Simulation summary

compound  method  result
an adatom of Al on free-standing monolayer 2H-MoS2  hybrid DFT (HSE06)  lowest-energy charge state for a mid-gap Fermi level 1 e; q<sub>max</sub> (stable charge states) 1 e; minimum stable charge state 0.00 e
Os_W point defect in suspended monolayer 2H-WSe<sub>2</sub>  r2SCAN+rVV10  lowest-energy charge state for a mid-gap Fermi level 0.00 e
Hf_W point defect in suspended monolayer 2H-WS<sub>2</sub>  rev-vdW-DF2  lowest-energy charge state for a mid-gap Fermi level -1 e